We ran DFT-r2SCAN on CuGe<sub>2</sub>SiSr<sub>2</sub> (Fmmm, #69) and found that its Sr 4d partial density of states at the Fermi level per eV per Sr atom is 0.17, its Cu 3d partial density of states at the Fermi level per eV per Cu atom is 0.038, its Ge 4s partial density of states at the Fermi level per eV per Ge atom is 0.003, its Ge 4p partial density of states at the Fermi level per eV per Ge atom is 0.15 and its Si 3p partial density of states at the Fermi level per eV per Si atom is 0.13.
We ran DFT-r2SCAN on Ge<sub>3</sub>Pa (Pm-3m, #221) and found that its Pa 6d partial density of states at the Fermi level per eV per Pa atom is 0.24, its Pa 5f partial density of states at the Fermi level per eV per Pa atom is 1.31, its Ge 4s partial density of states at the Fermi level per eV per Ge atom is 0.035 and its Ge 4p partial density of states at the Fermi level per eV per Ge atom is 0.28.
When AuBa<sub>2</sub> (P-3m1, #164) is calculated with r2SCAN+rVV10, the Ba 5d partial density of states at the Fermi level per eV per Ba atom is 0.80 and the Au 5d partial density of states at the Fermi level per eV per Au atom is 0.023.
When Sc3IrGa5 (P-62m) is calculated with DFT-r2SCAN, the Sc 3d partial density of states at the Fermi level per eV per Sc atom is 0.40, the Ir 5d partial density of states at the Fermi level per eV per Ir atom is 0.22, the Ga 4s partial density of states at the Fermi level per eV per Ga atom is 0.017 and the Ga 4p partial density of states at the Fermi level per eV per Ga atom is 0.19.
When AlB<sub>2</sub>Ni<sub>5</sub>Zn<sub>2</sub> (P4/mbm, #127) is calculated with DFT-r2SCAN, the Ni 3d partial density of states at the Fermi level per eV per Ni atom is 0.56, the Zn 3d partial density of states at the Fermi level per eV per Zn atom is 0.011, the Al 3p partial density of states at the Fermi level per eV per Al atom is 0.26 and the B 2p partial density of states at the Fermi level per eV per B atom is 0.36.
When B<sub>3</sub>Rh<sub>7</sub>Zn<sub>5</sub> (Pmma, #51) is calculated with DFT-r2SCAN, the Rh 4d partial density of states at the Fermi level per eV per Rh atom is 0.40, the Zn 3d partial density of states at the Fermi level per eV per Zn atom is 0.011 and the B 2p partial density of states at the Fermi level per eV per B atom is 0.14.
When Co<sub>3</sub>N<sub>3</sub>Ti<sub>4</sub>Y<sub>2</sub> (C2/c, #15) is calculated with DFT-r2SCAN, the Y 4d partial density of states at the Fermi level per eV per Y atom is 0.50, the Ti 3d partial density of states at the Fermi level per eV per Ti atom is 0.74, the Co 3d partial density of states at the Fermi level per eV per Co atom is 0.83 and the N 2p partial density of states at the Fermi level per eV per N atom is 0.087.
When La<sub>3</sub>Sb<sub>4</sub>Sc (P2/c, #13) is calculated with r2SCAN+rVV10, the La 5d partial density of states at the Fermi level per eV per La atom is 0.10, the La 4f partial density of states at the Fermi level per eV per La atom is 0.022, the Sc 3d partial density of states at the Fermi level per eV per Sc atom is 0.073, the Sb 5s partial density of states at the Fermi level per eV per Sb atom is 0.00 and the Sb 5p partial density of states at the Fermi level per eV per Sb atom is 0.070.